compound	space group	case	method	remark	result
Al3AsBi2	No. 156	-	PET-OMat-S (machine-learned potential)	-	G_H 26.09 GPa; Hill Young's modulus E_H 65.55 GPa; single-crystal elastic constant C11 82.13 GPa; single-crystal elastic constant C12 28.10 GPa; single-crystal elastic constant C13 22.23 GPa; single-crystal elastic constant C33 94.33 GPa
ZnGeCSe	I212121	+4.5% biaxial strain in the (100) plane	DFT-PBEsol	doubtful: the gap is so narrow that the bands may be inverted	reciprocal of the direction-averaged inverse hole effective mass 0.157 m0